Simulation summary

CuIn in P6/mmm; r2SCAN; mass density 8.07 g/cc; decomposition energy ΔEd (compound minus competing phases) -1 meV/atom; E_coh 3.21 eV atom⁻¹; N(EF) 0.32 per eV per atom
AlCoNb4 in P4/mcc; r2SCAN; mass density 7.67 g/cc; E_coh 5.81 eV atom⁻¹; N(EF) 0.998 per eV per atom
Cu2ISr2 in P-6m2; r2SCAN; mass density 4.88 g/cc; decomposition energy ΔEd (compound minus competing phases) -34 meV/atom; E_coh 3.20 eV atom⁻¹; N(EF) 0.44 per eV per atom
ClZr in R-3m; r2SCAN+rVV10; mass density 4.66 g/cc; decomposition energy ΔEd (compound minus competing phases) -57 meV/atom; E_coh 5.23 eV atom⁻¹; N(EF) 0.23 per eV per atom
BaAcH3 in P3m1; r2SCAN; mass density 5.91 g/cc; decomposition energy ΔEd (compound minus competing phases) 107 meV/atom; E_coh 3.01 eV atom⁻¹; N(EF) 0.28 per eV per atom
F2O3SeZr in Pnma; r2SCAN; mass density 4.27 g/cc; decomposition energy ΔEd (compound minus competing phases) 3 meV/atom; E_coh 5.23 eV atom⁻¹
B3MoSc in Cmcm; PBEsol; mass density 5.90 g/cc; N(EF) 0.18 per eV per atom
defect chalcopyrite In2Te4Zn; r2SCAN+rVV10; mass density 5.72 g/cc; decomposition energy ΔEd (compound minus competing phases) -17 meV/atom; E_coh 2.90 eV atom⁻¹; vs observed: density = 5.83 g/cm³ (defect chalcopyrite)
KP2Pd2 in P4/mmm; r2SCAN; mass density 4.91 g/cc; decomposition energy ΔEd (compound minus competing phases) 87 meV/atom; E_coh 3.65 eV atom⁻¹; N(EF) 0.67 per eV per atom
GeInLiS4 in Pc; r2SCAN+rVV10; mass density 3.31 g/cc; decomposition energy ΔEd (compound minus competing phases) 8 meV/atom; E_coh 3.75 eV atom⁻¹
AsBeSiZr in P4/nmm; r2SCAN; mass density 5.39 g/cc; decomposition energy ΔEd (compound minus competing phases) 205 meV/atom; E_coh 4.77 eV atom⁻¹; N(EF) 0.35 per eV per atom
Ag5CdInPd in P4/mmm; r2SCAN; mass density 10.25 g/cc; decomposition energy ΔEd (compound minus competing phases) 35 meV/atom; E_coh 2.87 eV atom⁻¹; N(EF) 0.30 per eV per atom